First-principles data

gas-phase reaction MoCl5(AsH3) → MoCl5 + AsH3 by PBE0-D3(BJ) => Mo-As bond distance to the departing ligand in the reactant complex 2.710 angstrom, summed Wiberg-Mayer bond order to the departing ligand 0.45, compliance-based force constant of the bond that breaks 76 N/m, Σq_Bader over the atoms of the leaving ligand, reactant state 0.25 e, ΔE_elec for dissociation into unrelaxed fragments 99 kJ mol⁻¹